| formula | space group | system | method | result |
|---|---|---|---|---|
| Zr2Fe3Ge | P63/mmc | (10-12) surface | r2SCAN | γ_surf 2.2 J m⁻² |
| AlGe₂Bi | No. 122 | - | r2SCAN+rVV10 | shear modulus 31 GPa; tensile modulus 79 GPa |
| (011)-oriented RbSr₂BiO₅ surface | No. 71 | - | r2SCAN | γ_surf 0.7 J m⁻² |
| strontium magnesium fluoride | No. 36 | - | r2SCAN | calculated smallest direct band-gap energy E_g,dir 7.79 eV |